Calculated properties

r²SCAN+rVV10 run on Ta7Ru6B8 (tantalum ruthenium boride) in No. 175, (20-21) face finished: surface energy = 3.5 J m-2